Calculated properties

Calculations on an O atom (bonded to 3 In and 1 Ga; 3.31 Å from the defect) at an O vacancy (charge +2; the missing O was bonded to 4 In; nearest metals In at 2.2 Å, In at 2.3 Å, In at 2.3 Å, In at 2.5 Å and In at 3.6 Å) in amorphous ternary oxide containing indium and gallium in a mole ratio of 2 to 1 with LAK on r2SCAN geometries (remark: such values missed their lab check; a learned potential made the glass; the sign means little, as η is near 1) yield a C_Q(¹⁷O) of -2.02 MHz.

Calculations on InAlP2:Ge (P-4m2, [Ge] = 3.4×10²⁰ cm⁻³, 3.12% of In sites) (atomically ordered alloy, neutral dopants on a regular lattice, r2SCAN cell of the dopant-free crystal, SOC off) with TASK on r2SCAN geometries (remark: not checked against measurements) yield a computed mean energy of the majority-spin Ge s level in the gap relative to the VBM of 1.88 eV, a computed bottom of the majority-spin germanium s level in the gap above the valence band edge of 1.64 eV, a computed top of the majority-spin Ge s level in the gap above the valence band edge of 1.98 eV, a fractional occupation of the majority-spin Ge s level within the gap of 97 % and an on-site Ge contribution to the majority-channel Ge s state in the forbidden gap of 29 %.